Simulation summary

Calculations on the (11-20) surface of Sc2N [P63mc] (9.6 Å film) with r2SCAN+D3(BJ) yield a density of states within about 0.2 eV of the Fermi energy of 0.901 states/eV per atom.
With LDA, we obtain for a neutral Sb antisite on the Fe site in filled skutterudite BaFe₄Sb₁₂ (34-atom supercell, elemental reference states) (remark: doubtful: it includes the strain energy of another functional's geometry) an E_f of 1.0 eV.